methylated amorphous SiO2 with 2.8 Si-CH3/nm² and 1.4 OH/nm² (model of SiOCH), reaction O-H* + B2H6 → O-BH2* + BH3* + H2 (with further changes of bonds), 1.45 nm² cell, gas at 10 Pa by transition-state theory on HSE06-D3(BJ)//r2SCAN+rVV10 (remark: r2SCAN+rVV10 missed its lab check on sticking probabilities; one patch of a glass that a learned potential made; other bonds change too; the slab may have a lower form) => activation energy for reaction out of the adsorbed state from the Arrhenius equation at 250 °C 1.15 eV, log10 of the first-order rate constant for reaction of the adsorbed species, in s⁻¹, at 250 °C 0.6, log10(k_rev/s⁻¹) at 250 °C 4.0, log10 γ (γ = reaction probability per collision) at 250 °C -10.7
a-Si3N4 with 4.3 NH2/nm² and 4.3 NH/nm², reaction [C11H19O2]* + Ru(tmm)(CO)3 → [C11H19O2]Ru(tmm)(CO)2* + CO (Ru(tmm)(CO)3 = tricarbonyl(trimethylenemethane)ruthenium) at a full inhibitor layer of 2,2,6,6-tetramethyl-3,5-heptanedione (enol) (bound by Hthd + NH2* → C11H19O2* + NH3; 1.7 per nm²), 1.16 nm² cell, gas at 10 Pa by transition-state theory on ωB97M-V//r2SCAN+rVV10 (remark: not checked against measurements; an unconfirmed saddle; its edge-sharing tetrahedra may be unusually reactive; one patch of a glass that a learned potential made; the slab has a lower form; with estimated vibrations) => activation energy for reaction out of the adsorbed state from the Arrhenius equation at 250 °C 2.39 eV, log10 of the first-order rate constant for reaction of the adsorbed species, in s⁻¹, at 250 °C -9.6, log10(k_rev/s⁻¹) at 250 °C 8.0, log10 γ (γ = reaction probability per collision) at 250 °C -22.5
bare W(110) slab, reaction HfCl4 → HfCl3* + Cl* at a full inhibitor layer of tris(dimethylamino)(methyl)silane (bound by SiMe(NMe2)3 → SiC5H15N2* + C2H6N*; 1.3 per nm²), 1.48 nm² cell, gas at 10 Pa by transition-state theory on optB88-vdW//r2SCAN+rVV10 (remark: not checked against measurements; a higher saddle may lie on the way; from a constrained structure, not a true saddle; the inhibitors move aside, over an unknown barrier; the top may be a constrained point on the way into the layer; with estimated vibrations) => activation energy for reaction out of the adsorbed state from the Arrhenius equation at 250 °C 0.85 eV, log10 of the first-order rate constant for reaction of the adsorbed species, in s⁻¹, at 250 °C 3.1, log10 γ (γ = reaction probability per collision) at 250 °C -8.9